Simulation summary

wurtzite AlN, Mg_Al–V_Al pair, charge 0, spin 1, about Cs symmetry, nucleus: Al with 4 N at 1.85 to 1.90 Å, 4.65 Å from the atom with the most spin, mean of 2 alike by PBEsol on HSE06 geometries (remark: the ground state is unsure; may be spin-contaminated; the isotropic part lacks core polarization) → isotropic component of the aluminum-27 hyperfine interaction 10.7 MHz, b(²⁷Al) = (A_∥ − A_iso)/2 -0.46 MHz
the gas-phase dissociation V(SiMe3)Cl3⁻ → V(SiMe3)Cl2⁻ + Cl by ωB97M-V//ωB97X-D3(BJ) (remark: not checked against measurements) → fragmentation energy at 0 K 4.31 eV
HfO2 (No. 29), Ta_Hf–Y_Hf pair, in its lowest form at each charge by DD-r2SCAN (remark: not checked against measurements) → defect relaxation volume for q = 0 3.6 Å³, slope of the defect formation energy versus biaxial strain in the (001) plane (tensile positive) for charge state 0 -71 meV/%, dE_f/dε (uniaxial stress ∥ [100], tensile ε > 0, q = 0) -24 meV/%
CH3CH2OH* dissociation to CH2CH2OH* and H* on Rh(111) with 1.9 preadsorbed methylcyclopentadienyl groups per nm², 1.57 nm² cell by optB88-vdW//rev-vdW-DF2 (remark: not checked against measurements) → Δ_rE for separately adsorbed species 0.10 eV